K$_{5}$Ca$_{2}$P$_{3}$ (I4/mmm) was studied in PBEsol+D3(BJ), where its calculated band gap equals 0.44 eV.
Within PBEsol, the (110) face of NaPb (P4/mmm) (t$_{film}$ = 11.9 Å) is found to have an E$_{vac}$ − E$_{F}$ of 3.18 eV.
Mn$_{2}$Fe$_{3}$Pt$_{3}$Ni$_{4}$ (Pm) was studied in PET-OMat-S (machine-learned potential), where its bulk modulus equals 281 GPa.
The (11-20) surface of HfTaCN (R3m) (7.9 Å film) was studied in rev-vdW-DF2 (remark: doubtful: it includes the strain energy of another functional's geometry), where its E$_{surf}$ equals 3.45 J/m².